Computed values

* MgSe8Zn7 (space group No. 216), K_Mg defect, ordered alloy, under the most favorable growth conditions for the defect, Δμ_K = -2.18 eV and Δμ_Mg = -2.81 eV relative to the elemental phases: r²SCAN with HSE06 band edges (remark: not converged with the cell's size; not checked against measurements) formation energy at the VBM for charge state +3 2.71 eV, formation energy at the VBM for charge state +1 2.20 eV, formation energy at the VBM for charge state -1 3.40 eV, energy of defect formation with the Fermi level at the gap centre 2.15 eV
* orthorhombic Sb2Se3 (space group No. 62), C_Se defect, at the 4c position, 3 × Sb at ⟨d⟩ = 2.87 Å, under the growth limit most favourable to the dopant (Δμ_C = 0 eV, Δμ_Se = -0.48 eV, zero = pure element): r²SCAN+rVV10 with HSE06 band edges (remark: not checked against measurements) formation energy at the VBM for charge state +4 1.67 eV, formation energy at the VBM for charge state +3 2.21 eV, formation energy at the VBM for charge state +2 2.46 eV, formation energy at the VBM for charge state +1 3.19 eV, formation energy at the VBM for charge state 0 4.05 eV, formation energy at the VBM for charge state -1 4.50 eV
* MgAl2O4 spinel (space group Fd-3m), P on Al's site, in the growth that favours it most, with chemical potentials relative to the elements of 0 eV for P and -2.77 eV for Al: r²SCAN with HSE06 band edges (remark: not checked against measurements) formation energy at the VBM for charge state +2 -4.83 eV, formation energy at the VBM for charge state +1 0.31 eV, formation energy at the VBM for charge state 0 4.46 eV, energy of defect formation with the Fermi level at the gap centre 2.36 eV
* HfSiO4 (space group I41/amd), Ni on Hf's site, in the growth that favours it most, with chemical potentials relative to the elements of -1.31 eV for Ni and -9.45 eV for Hf: r²SCAN with HSE06 band edges (remark: not checked against measurements) formation energy at the VBM for charge state +2 3.52 eV, formation energy at the VBM for charge state +1 4.25 eV, formation energy at the VBM for charge state -1 5.90 eV, formation energy at the VBM for charge state -2 7.90 eV, energy of defect formation with the Fermi level at the gap centre 0.65 eV
* HfO4Zr (space group No. 65), La_Zr defect, under the most favourable growth conditions for the dopant, Δμ_La = -8.08 eV and Δμ_Zr = -9.04 eV relative to the elemental phases: r²SCAN with HSE06 band edges (remark: the host itself is unstable; the chemical potentials are unsure; not checked against measurements) formation energy at the VBM for charge state +1 2.65 eV
* 2H-MoSe2 (space group No. 194), C_Mo defect, under the most favourable growth conditions for the dopant, Δμ_C = 0 eV and Δμ_Mo = -2.27 eV relative to the elemental phases: r²SCAN+rVV10 with HSE06 band edges (remark: not checked against measurements) formation energy at the VBM for charge state -3 8.69 eV
* Al3GaP4 (space group No. 215), Ca_Ga defect, ordered alloy, under the most favorable growth conditions for the defect, Δμ_Ca = -2.4 eV and Δμ_Ga = -0.81 eV relative to the elemental phases: r²SCAN with HSE06 band edges (remark: not converged with the cell's size; not checked against measurements) formation energy at the VBM for charge state 0 2.78 eV, formation energy at the VBM for charge state -1 3.30 eV, energy of defect formation with the Fermi level at the gap centre 2.14 eV
* Al7N8Sc (space group No. 8), Sr_Sc defect, ordered alloy, under the most favorable growth conditions for the defect, Δμ_Sr = -0.75 eV and Δμ_Sc = -3.33 eV relative to the elemental phases: r²SCAN with HSE06 band edges (remark: the host itself is unstable; the chemical potentials are unsure; not converged with the cell's size; not checked against measurements) formation energy at the VBM for charge state -1 5.39 eV, energy of defect formation with the Fermi level at the gap centre 2.71 eV
* rhombohedral Bi2Se3, Zn_i defect, growth conditions chosen to minimise the dopant's formation energy, Zn chemical potential -0.93 eV referenced to the element: r²SCAN+rVV10 with HSE06 band edges (remark: a lower state may be missing; not checked against measurements) formation energy at the VBM for charge state +2 -0.55 eV, energy of defect formation with the Fermi level at the gap centre 0.26 eV
* A-type La2O3, Au_La defect, using elemental reference phases for the atomic chemical potentials: HSE06 (remark: a hybrid suits this metal reservoir poorly; not checked against measurements) formation energy at the VBM for charge state -2 13.69 eV, formation energy at the VBM for charge state -4 21.45 eV
* ferroelectric LiNbO3, In_Nb defect, under the most favourable growth conditions for the dopant, Δμ_In = -2.98 eV and Δμ_Nb = -7.72 eV relative to the elemental phases: r²SCAN with HSE06 band edges (remark: not checked against measurements) formation energy at the VBM for charge state 0 3.66 eV
* CN4Si2 (space group No. 41), W_i defect, at Δμ(W) = -1.76 eV vs. the element: r²SCAN with HSE06 band edges (remark: a lower state may be missing; the host itself is unstable; the chemical potentials are unsure; an unsure finite-size correction; not checked against measurements) formation energy at the VBM for charge state +3 1.54 eV, formation energy at the VBM for charge state +2 1.90 eV, formation energy at the VBM for charge state -3 19.05 eV
* Al2AsSb (space group No. 115), C_i defect, ordered alloy, under the most favorable growth conditions for the defect, Δμ_C = 0 eV relative to the elemental phase: r²SCAN+rVV10 with HSE06 band edges (remark: a lower state may be missing; not checked against measurements) formation energy at the VBM for charge state +2 3.76 eV, formation energy at the VBM for charge state +1 3.43 eV, formation energy at the VBM for charge state 0 3.69 eV, formation energy at the VBM for charge state -1 4.68 eV, formation energy at the VBM for charge state -2 6.20 eV, energy of defect formation with the Fermi level at the gap centre 3.69 eV
* Al7GaN8 (space group No. 8), C_N defect, ordered alloy, 2a site coordinated by 3 Al and 1 Ga at an average distance of 1.91 Å, chemical potentials set to those of the pure elements: HSE06 (remark: not checked against measurements) formation energy at the VBM for charge state +3 3.83 eV
* inverse spinel O4SnZn2 (space group No. 91), Zr_Zn defect, Wyckoff 4a site with 6 O neighbours, mean distance 2.13 Å, under the most favourable growth conditions, Δμ_Zr = -5.63 eV and Δμ_Zn = -0.48 eV relative to the elemental phases: r²SCAN with HSE06 band edges + a hydrogenic model with r²SCAN's band mass (remark: not checked against measurements) formation energy at the VBM for charge state +1 -1.16 eV, formation energy at the VBM for charge state 0 2.08 eV
* Al3As4In (space group No. 215), C_Al defect, ordered alloy, under the most favorable growth conditions for the defect, Δμ_C = 0 eV and Δμ_Al = -1.25 eV relative to the elemental phases: r²SCAN with HSE06 band edges (remark: an unsure finite-size correction; not checked against measurements) formation energy at the VBM for charge state -3 10.52 eV
* zinc-blende CdTe (space group No. 216), Ti_Cd defect, under the most favourable growth conditions for the dopant, Δμ_Ti = -0.69 eV and Δμ_Cd = 0 eV relative to the elemental phases: r²SCAN+rVV10 with HSE06 band edges (remark: not checked against measurements) formation energy at the VBM for charge state +2 -0.30 eV, formation energy at the VBM for charge state +1 0.03 eV, formation energy at the VBM for charge state 0 0.91 eV, energy of defect formation with the Fermi level at the gap centre 0.81 eV
* bixbyite Dy2O3, ruthenium substituting for dysprosium, 8a site, 6-fold coordinated by O, average neighbour distance 2.28 Å, at the chemical potentials giving the lowest formation energy, μ_Ru = 0 eV and μ_Dy = -6.49 eV referenced to the elements: r²SCAN with HSE06 band edges (remark: the defect may not keep this charge in a larger cell; an unsure finite-size correction; the guest's 4f shell is frozen; not checked against measurements) formation energy at the VBM for charge state +5 -3.42 eV
* AlGa3P4 (space group No. 215), Cu_Ga defect, ordered alloy, under the most favorable growth conditions for the defect, Δμ_Cu = -0.08 eV and Δμ_Ga = -0.84 eV relative to the elemental phases: r²SCAN with HSE06 band edges + a polaron self-interaction correction (remark: not checked against measurements) formation energy at the VBM for charge state -1 2.17 eV, energy of defect formation with the Fermi level at the gap centre 1.02 eV
* Ge4S3Se (space group No. 2), Si_Se defect, ordered alloy, under the most favorable growth conditions for the defect, Δμ_Si = -1.06 eV and Δμ_Se = -0.48 eV relative to the elemental phases: r²SCAN+rVV10 with HSE06 band edges (remark: not checked against measurements) formation energy at the VBM for charge state +4 2.56 eV, formation energy at the VBM for charge state +3 2.92 eV, formation energy at the VBM for charge state +2 2.68 eV, formation energy at the VBM for charge state +1 2.87 eV, formation energy at the VBM for charge state 0 3.19 eV, formation energy at the VBM for charge state -2 4.43 eV
* tetragonal perovskite BaO3Ti, Cd_Ba defect, under the most favourable growth conditions for the dopant, Δμ_Cd = 0 eV and Δμ_Ba = -4.27 eV relative to the elemental phases: r²SCAN with HSE06 band edges (remark: the perfect host is probably unstable at 0 K; not checked against measurements) formation energy at the VBM for charge state +2 -0.21 eV, formation energy at the VBM for charge state 0 0.88 eV, energy of defect formation with the Fermi level at the gap centre 0.88 eV
* AlAs8Ga7 (space group No. 216), Pd_Al defect, ordered alloy, under the most favorable growth conditions for the defect, Δμ_Pd = -0.75 eV and Δμ_Al = -1.11 eV relative to the elemental phases: r²SCAN with HSE06 band edges (remark: a lower state may be missing; not checked against measurements) formation energy at the VBM for charge state -2 3.95 eV, formation energy at the VBM for charge state -3 5.65 eV
* Ge4SSe3 (space group No. 2), vanadium on the Ge site, ordered-alloy host, defect on the 2i Wyckoff position with 1 S and 2 Se neighbours (mean distance 2.53 Å), growth extreme that favours the defect, μ_V − μ_V(elemental) = -2.26 eV, μ_Ge − μ_Ge(elemental) = 0 eV: r²SCAN+rVV10 with HSE06 band edges (remark: not converged with the cell's size; not checked against measurements) formation energy at the VBM for charge state +1 1.34 eV
* zircon (O4SiZr), Pd_i defect, growth conditions chosen to minimise the dopant's formation energy, Pd chemical potential 0 eV referenced to the element: r²SCAN with HSE06 band edges (remark: a lower state may be missing; not checked against measurements) formation energy at the VBM for charge state +2 -0.50 eV, formation energy at the VBM for charge state +1 1.84 eV, formation energy at the VBM for charge state 0 5.25 eV, formation energy at the VBM for charge state -1 10.95 eV, formation energy at the VBM for charge state -2 15.96 eV, formation energy at the VBM for charge state -3 22.33 eV
* diamond cubic Si (space group No. 227), Zn_Si defect, under the most favourable growth conditions for the dopant, Δμ_Zn = 0 eV and Δμ_Si = 0 eV relative to the elemental phases: r²SCAN with HSE06 band edges (remark: not checked against measurements) formation energy at the VBM for charge state -1 2.66 eV, formation energy at the VBM for charge state -2 3.31 eV, energy of defect formation with the Fermi level at the gap centre 2.09 eV
* luzonite-type AlAs4Ga3, vanadium on the Al site, ordered alloy, under the most favorable growth conditions for the defect, Δμ_V = -0.57 eV and Δμ_Al = -0.49 eV relative to the elemental phases: r²SCAN with HSE06 band edges (remark: the defect may not keep this charge in a larger cell; not checked against measurements) formation energy at the VBM for charge state -2 4.86 eV
* Al7BN8 (space group No. 8), Cl_i defect, ordered alloy, under the most favorable growth conditions for the defect, Δμ_Cl = -1.63 eV relative to the elemental phase: r²SCAN with HSE06 band edges (remark: a lower state may be missing; the host itself is unstable; the chemical potentials are unsure; not checked against measurements) formation energy at the VBM for charge state -2 13.19 eV, formation energy at the VBM for charge state -3 18.27 eV
* GaSb-I, Be_Ga defect, under the most favourable growth conditions for the dopant, Δμ_Be = 0 eV and Δμ_Ga = -0.42 eV relative to the elemental phases: r²SCAN+rVV10 with HSE06 band edges (remark: an unsure finite-size correction; not checked against measurements) formation energy at the VBM for charge state -1 0.40 eV, energy of defect formation with the Fermi level at the gap centre -0.04 eV
* 1T-HfS2, Mn_i defect, growth conditions chosen to minimise the dopant's formation energy, Mn chemical potential -0.48 eV referenced to the element: r²SCAN+rVV10 with HSE06 band edges (remark: a lower state may be missing; the defect may not keep this charge in a larger cell; not checked against measurements) formation energy at the VBM for charge state +3 -2.71 eV
* ferroelectric LiTaO3 (space group R3c), Ag on Ta's site, in the growth that favours it most, with chemical potentials relative to the elements of 0 eV for Ag and -8.51 eV for Ta: r²SCAN with HSE06 band edges (remark: not checked against measurements) formation energy at the VBM for charge state +4 1.42 eV, formation energy at the VBM for charge state +3 2.33 eV, formation energy at the VBM for charge state +2 3.27 eV, formation energy at the VBM for charge state +1 4.83 eV, formation energy at the VBM for charge state 0 5.05 eV, formation energy at the VBM for charge state -1 6.93 eV
* zinc-blende TeZn, Ag_i defect, using elemental reference phases for the atomic chemical potentials: HSE06 (remark: a lower state may be missing; the guest may have taken a host atom's site; not checked against measurements) formation energy at the VBM for charge state -1 4.32 eV
* Bi3SbTe6 (space group No. 166), C_i defect, ordered alloy, under the most favorable growth conditions for the defect, Δμ_C = 0 eV relative to the elemental phase: r²SCAN+rVV10 with HSE06 band edges (remark: a lower state may be missing; not checked against measurements) formation energy at the VBM for charge state +4 3.70 eV, formation energy at the VBM for charge state +3 3.85 eV, formation energy at the VBM for charge state +2 4.07 eV, formation energy at the VBM for charge state +1 4.14 eV, formation energy at the VBM for charge state 0 4.30 eV, formation energy at the VBM for charge state -1 4.74 eV